Calculated properties

When W on Hf's site next to a vacancy of O in monoclinic HfO2 (P21/c) (on the O site with 4 Hf neighbours at a mean 2.20 Å, net spin 2 μB at charge 0 and 3 μB at charge -1, in a metastable form at charge -1) is calculated with DD-r²SCAN (remark: from an extrapolated curve; such barriers missed their lab check, and real ones can be far lower), the electron capture barrier E_b (classical, CCD, initial charge state q = 0) is 0.00 eV.
We ran ωB97X-D3(BJ) on the saddle point for the gas-phase WO2Cl2 + SiF4 → WO2ClF + SiClF3 ligand-exchange reaction (singlet path) and found that its interatomic distance R(Si-Cl) of the incipient bond is 2.31 Å and its Mayer bond order of the forming Si-Cl bond is 0.67.
When an O atom (neighbours Zn at 1.90 Å (which has 3 O), Zn at 1.93 Å (3 O), Zn at 1.95 Å (5 O), Zn at 2.04 Å (5 O)) in amorphous Ga-Zn oxide (Ga:Zn = 1:5) (defect-free, quenched sample 2, 1 eV broadening, energy scale calibrated to ZnO's measured peak) is calculated with r²SCAN with half a core hole (remark: not checked against measurements; a learned potential made the glass), the O K-edge absorption cross section at the 1st of 3 peaks is 0.79 Mb, the O K-edge absorption cross section at the 2nd of 3 peaks is 1.15 Mb and the σ_peak (O K-edge XAS, peak 3 of 3) is 0.66 Mb.
When diamond (Fd-3m) with 1.56% of the C atoms replaced by Sb (2.8×10²¹ cm⁻³) (periodic array of neutral dopants, at the undoped r2SCAN lattice) is calculated with r²SCAN (remark: not checked against measurements), the theoretical E_g(strained) − E_g(unstrained) for the dopant-induced lattice strain alone is -0.118 eV.
When an ordered monolayer of the alkyne C10H18 (R-C≡CH → RCC* + ½ H2, R = octyl) on bare (111)-oriented nickel surface (5.5 molecules per nm², 2 per cell) is calculated with optB88-vdW on rev-vdW-DF2 geometries (remark: not checked against measurements; noisy by about 0.05 eV), the work function of the surface without the monolayer is 5.39 eV.
When the reaction Pt(MeCp)(CH3)3* + H* → Pt(MeCp)(CH3)2* + CH4* on Pt(111) is calculated with harmonic transition-state theory on optB88-vdW//rev-vdW-DF2 (remark: the same calculation in rev-vdW-DF2 missed its lab check on barriers), the log10 k_fwd (s⁻¹ per site, unit coverages) at 200 °C is 1.9, the log10 k_fwd (s⁻¹ per site, unit coverages) at 300 °C is 4.0 and the log10 k_fwd (s⁻¹ per site, unit coverages) at 400 °C is 5.4.
When an As dangling bond (backed by two Ga and one Al) with Se in place of the As near the interface of Al2O3 on As-terminated GaAs(001) (1.0 Å into the GaAs from interface 2, the lower As-terminated (001) face of GaAs against Al2O3) is calculated with HSE06 (remark: one site in one model), the total spin magnetic moment (q = 0) is 0.00 μ_B, the Se–Ga bond length, the shortest bond of the Se atom, in charge state 0 is 2.402 Å and the q_IAO(Se), charge state 0 is -0.27 e.
We ran PBEsol on the band of the rock of CH3 bonded to Si (the 2nd highest in wavenumber of 3 such; one mode per cell) at the reacting site after the step O-H* + SiMe3(OEt) → O-SiMe2(OEt)* + CH4 on hydroxylated α-cristobalite SiO2(101) (single silanols, 4.9 OH/nm²) (1.6 nm² cell) (remark: not checked against measurements; the product may have lower forms) and found that its IR intensity per cell with the field normal to the surface is 0.0 km/mol.
When the aqueous-phase cleavage by H3PO4 of the Ti-N bond in the nitrogen-rich titanium nitride cluster model Ti(NH2)3-NHTi(NH2)3 (3 further explicit waters, etchant at 1 mol/L, a path on which the metal first binds the new group) is calculated with LC-ωPBE-D3(BJ)/SMD//B3LYP-D4 (remark: this method missed its lab check; the metal has fewer neighbors than in many solids, so may react far more easily than its film; the metal may hold too few waters; ωB97M-V's barriers on metals are below measured ones; forms with a further bridge, which can be much lower, were left out), the per-bond log10 TST rate (rate in s⁻¹) for 1 M etchant at T = 25 °C is 2.6.
When a Ga atom (bonded to 4 O; 2.97 Å from the defect) at an O vacancy holding one H (charge +1; as H on metal; the missing O was bonded to 3 Ga; nearest metals Ga at 1.6 Å, Ga at 2.8 Å, Ga at 3.0 Å, Ga at 3.1 Å and Ga at 3.3 Å) in amorphous Ga2O3 is calculated with LAK on r²SCAN geometries (remark: such values missed their lab check; a learned potential made the glass; the sign means little, as η is near 1), the nuclear quadrupole coupling constant C_Q of ⁷¹Ga is 16.6 MHz.
We ran ωB97M-V/C-PCM//B3LYP-D4 on the H3PO4-assisted Ge-Si hydrolysis step in aqueous etching of SiGe (modeled by the Ge(SiH3)2(OH)-SiH3 cluster) (3 further explicit waters, etchant at 1 mol/L, direct path with no adduct) (remark: this method missed its lab check) and found that its G(reactant complex) − G(separated reactants) at 25 °C is 24.4 kJ/mol, its ΔG‡ relative to separated reactants (Ge–O forming, Ge–Si breaking, 2 H transfers, 25 °C) is 181.6 kJ/mol and its ΔG_PC relative to isolated reactants (T = 25 °C) is 7.0 kJ/mol.
We ran HSE06 on the Zn–Fe complex (Zn_Si–Fe_i) in elemental silicon (in its lowest form at each charge) and found that its change in defect formation energy at -1.5% volumetric strain under hydrostatic deformation, charge state 0 is 77 meV, its change in defect formation energy at +1.5% volumetric strain under hydrostatic deformation, charge state 0 is -76 meV, its formation energy relative to the unstrained crystal at -2% biaxial strain in the (001) plane, most stable orientation, defect charge 0 is 117 meV, its formation energy relative to the unstrained crystal at +2% biaxial strain in the (001) plane, most stable orientation, defect charge 0 is -140 meV, its formation enthalpy change of the defect in charge state 0 with uniaxial loading along [110] to -1% strain, preferred orientation is 8 meV and its formation enthalpy change of the defect in charge state 0 with uniaxial loading along [110] to +1% strain, preferred orientation is -50 meV.
We ran rev-vdW-DF2 on SiHI2 at Ni-terminated Ni2Si(100) (δ phase, b < a < c axis convention) precovered by 2.9 CH2CHCH2 per nm² (1.05 nm² cell) (remark: the layer rearranges into a higher form than its reference, and a lower one may exist) and found that its nearest surface Ni distance from adsorbate I is 2.58 Å, its nearest surface Ni distance from adsorbate Si is 2.26 Å, its shortest Si(adsorbate)–Si(surface) bond length is 2.80 Å, its longest I–Si bond in the adsorbed species is 2.81 Å and its intramolecular Si–H bond length of the adsorbed species is 1.48 Å.
When a C atom (in C4H10N; bonded to N and 3 C) of the adsorbed product of the step SiH2(NHtBu)2 → SiH2(NHtBu)* + NHtBu* on clean (100)-oriented TiN surface (coverage 0.86 per nm²) is calculated with r²SCAN on r²SCAN+rVV10 geometries (remark: the program warned about the relaxation's electronic state; the product may have lower forms), the Bader atomic charge q(C) in the electronic ground state is 0.45 e.
We ran DD-r²SCAN on the Sc–H complex (Sc_Si–H_i) in 4H-carborundum (in its lowest form at each charge) (remark: not checked against measurements) and found that its lowest of the three principal elastic dipole components, charge -2, Fermi level pinned to the VBM (positive = lattice dilation) is 17.1 eV, its P_2 (principal elastic dipole components ordered P_1 ≤ P_2 ≤ P_3, positive = expansive), q = -2, E_F = E_VBM is 17.8 eV and its P_max(q = -2, E_F = E_VBM), largest eigenvalue of the elastic dipole tensor (positive = expansion) is 20.8 eV.
We ran r²SCAN on the V_N–F complex in Ti2AlN (titanium aluminum nitride) (P6_3/mmc) (F next to 6 Ti, including the vacancy's formation, F taken from HF with release of H2, removed N referred to the pure element) (remark: not checked against measurements) and found that its E_sol (no ZPE) is 4.02 eV and its E_sol (with ZPE) is 3.96 eV.
When a Ga atom (bonded to 5 O; 3.24 Å from the defect) at interstitial H (charge +1; as a hydroxyl; nearest metals Ga at 2.4 Å, Ga at 2.6 Å, Ga at 2.6 Å, In at 2.6 Å and In at 2.9 Å) in amorphous InGaZnO_x (In/Ga/Zn molar ratio 3/2/1) is calculated with HSE06 on r²SCAN geometries (remark: such values missed their lab check; a learned potential made the glass), the nuclear quadrupole coupling constant C_Q of ⁷¹Ga is -26.8 MHz.
When near-interface N_O in an a-SiO2/a-InGaZnO4 stack (1.3 Å into the amorphous InGaZnO4 from interface 1, at a site bonded to 1 Ga + 2 In, Fermi level at the VBM of amorphous InGaZnO4, against N2 molecules and O2 molecules) is calculated with r²SCAN (remark: one site in one model; includes a wider rearrangement of the stack; not converged with the cell's size; not checked against measurements), the formation energy, charge state +3 is 2.31 eV and the formation energy, charge state +2 is 3.17 eV.
We ran a mean-field microkinetic model on rev-vdW-DF2 (worse than guessing on published processes) on W growth on W(110) by thermal ALD, half-cycle A: WOF4, half-cycle B: (CH3)2NNH2 (doses: 10 Pa for 2 s then 100 Pa for 10 s, with 5 s purges) (remark: this model missed its lab check; saturation is unsure, as dense layers rebuild the surface; no growth of W, with solid C favoured; that may be false, as this functional puts deposition too far uphill; not yet steady) and found that its net GPC (W, 400 °C) is 0.021 atoms/nm².
When the S–Ti complex (S_N–Ti_Al) in aluminium nitride (charge 0, spin 1, about C3v symmetry, nucleus: Al with 4 N at 1.86 to 1.94 Å, 2.72 Å from the atom with the most spin, mean of 3 alike) is calculated with PBEsol on HSE06 geometries, the ²⁷Al quadrupolar coupling constant is 2.64 MHz and the integrated spin magnetization in the atom's Voronoi volume is 0.036 electrons.
We ran r²SCAN on a Zn atom (bonded to 4 O; 3.31 Å from the defect) at an O vacancy holding two H (charge 0; as two H on metals; the missing O was bonded to 1 Ga and 3 Zn; nearest metals Ga at 1.7 Å, Zn at 2.2 Å, Zn at 2.4 Å, Zn at 2.5 Å and Zn at 3.3 Å) in amorphous Ga-Zn mixed oxide with a molar Ga-to-Zn ratio of 1:2 (remark: not checked against measurements; a learned potential made the glass; includes a lasting rearrangement of the glass; with the core hole its sign may differ) and found that its initial-state contribution to the Zn 1s binding energy shift from the average over Zn atoms in the defect-free film is 0.08 eV and its Zn 1s BE shift (initial state only, same atom, defective minus pristine) is 0.20 eV.
When N2* dissociation to 2 N* on NH/Ir(211) at a coverage of 9.1 NH/nm² (1.09 nm² cell) is calculated with optB88-vdW//rev-vdW-DF2 (remark: the same calculation in rev-vdW-DF2 missed its lab check on clean surfaces' barriers; the layer rearranges into a higher form than its reference, and a lower one may exist; the barrier may be too high, as the path starts above the reactants' lowest state), the E_TS − E_IS, with the adsorbed reactant as initial state is 2.68 eV.
When interstitial Co in ZrSiO4 (I41/amd) (with the pure elements as reservoirs) is calculated with r²SCAN with HSE06 band edges (remark: a lower state may be missing; not checked against measurements), the ΔH_f (E_F = E_VBM + E_g/2) is 2.57 eV and the lowest-formation-energy charge state at midgap is 1 e.
When the reaction in which aqueous H2O2 retains its O–O bond while splitting the Zr–N bond of a Zr(OH)3-NHZr(OH)3 cluster mimicking an oxidized zirconium nitride surface (3 further explicit waters, etchant at 1 mol/L, a path on which the metal first binds the new group) is calculated with ωB97M-V/C-PCM//B3LYP-D4 (remark: this method missed its lab check; includes the metal's uptake of water; the metal may hold too few waters; forms with a further bridge, which can be much lower, were left out), the G_TS4 − ΣG(isolated reactants) at 25 °C (cleavage of the Zr–N bond and transfer of H) is -163.2 kJ/mol and the ΔG_PC relative to isolated reactants (T = 25 °C) is -277.7 kJ/mol.
We ran RPBE//rev-vdW-DF2 on adsorbed CH3CH2CH → adsorbed CH3CH2C + adsorbed H on η2-CuAl(001) with Al/Cu termination, lattice axes labelled so that b < c < a (remark: not checked against measurements) and found that its ΔE_r (each adsorbed species calculated separately) is 0.62 eV.
We ran optB88-vdW//rev-vdW-DF2 on the reaction Ru(hfac)2(CO)2(g) + 3 O2(g) + 10/3 NH3(g) → Ru(s) + 12 CO(g) + 5/3 N2(g) + 12 HF(g) (hfac: hexafluoroacetylacetonate) (remark: this method missed its lab check, putting depositions too far uphill) and found that its reaction energy (electronic) is -2.33 eV, its reaction free energy at 200 °C with each gas at 1 bar is -17.36 eV, its reaction free energy at 300 °C with each gas at 1 bar is -20.20 eV and its reaction free energy at 400 °C with each gas at 1 bar is -23.04 eV.
When the reaction S-S + HCl → S-Cl + H-S of one molecule with one S-S bond in non-crystalline GeS2 (at one 2.06 Å bond picked as typical, with the attacked S bonded to 1 S and 1 Ge, and the leaving S to 1 S and 1 Ge at an angle of 95° to the bond) is calculated with transition-state theory on r²SCAN+rVV10 (remark: not checked against measurements; a learned potential made the glass; other bonds change too; the highest of 2 saddles; no tunnelling or back reaction), the log₁₀ A (pre-exponential factor A in s⁻¹, with zero-point correction, 900 °C) is 12.8.
When the Sn–vacancy complex (Sn_Ga–Va_Ga) in indium gallium zinc oxide (P2/m) (with its cations ordered, net spin 1 μB at charge +1 and 2 μB at charge 0, in a metastable form at charge +1) is calculated with HISS (remark: may be a broken-symmetry spin state; one charge is never the lowest (negative U); the spin is unsure; the carrier's state changes on the way, so the curve is extrapolated; such barriers missed their lab check, and real ones can be far lower), the Marcus activation energy for electron capture by the defect in charge state +1 is 0.48 eV.
When the reaction B-O + H2S → B-SH + H-O of one molecule with one B-O bond in BPSG dielectric containing three boron and two phosphorus atoms per 14 silicon atoms (represented by Si28B6P4O75) (at one 1.37 Å bond picked for a low transition state, with the attacked B bonded to 3 O, and the leaving O to 1 B and 1 Si at an angle of 118° to the bond, with the molecule beside it, before it reacts) is calculated with r²SCAN+rVV10 (remark: the glass is a bond-switching model), the Bader charge on the attacked B atom is 2.41 e, the QTAIM charge of the leaving O atom is -1.62 e, the Bader charge on the S atom of the molecule is 0.09 e and the Bader charge on the transferred H atom is -0.04 e.
We ran r²SCAN molecular dynamics on the recoil ejection of GeCl from the surface of Ge(100)-(2×1), with one Cl on each dimer atom (kick 50° from the outward normal at a random open azimuth to the group GeCl as a whole, which has 3 Ge-Ge bonds to the surface and whose Ge lies 2.03 Å below the highest atom, 1.28 nm² cell at 0 K, one trajectory after a recoil of 10.4 eV) and found that its largest slab-atom displacement at the moment the ejected GeCl comes clear is 0.82 Å.
When the reaction Nb-O + H2S → Nb-SH + H-O of one molecule with one Nb-O bond in amorphous Nb2O5 (at one 3.39 Å bond picked for a low transition state, with the attacked Nb bonded to 5 O, and the leaving O to 2 Nb at angles of 113° and 134° to the bond, with the molecule beside it, before it reacts) is calculated with r²SCAN+rVV10 (remark: a learned potential made the glass; other bonds change too), the internuclear distance r between the attacked niobium and the leaving oxygen is 3.40 Å, the separation between the Nb under attack and the incoming molecule's S is 2.89 Å, the internuclear distance r from the transferred H to the S of the attacking molecule is 1.35 Å and the leaving O–transferred H separation is 3.97 Å.
When an O atom (neighbours Zn at 1.97 Å (which has 4 O), Zn at 2.05 Å (6 O), In at 2.08 Å (6 O), In at 2.09 Å (5 O)) in amorphous InGaZnO_x (In/Ga/Zn molar ratio 2/3/1) (defect-free, quenched sample 1, 1 eV broadening, energy scale calibrated to ZnO's measured peak) is calculated with r²SCAN with a full core hole (remark: such values missed their lab check; a learned potential made the glass), the oxygen K-edge photoabsorption onset (defined by σ reaching 0.25 Mb) is 531.96 eV, the normalized first moment of the O K-edge XAS spectrum over 528–548 eV is 538.69 eV, the E_peak (O K-edge XAS, peak 1 of 3) is 536.4 eV, the hν at the 2nd of 3 O K-edge absorption maxima is 539.0 eV and the energy of the 3rd of 3 peaks in the O K-edge XAS spectrum is 546.5 eV.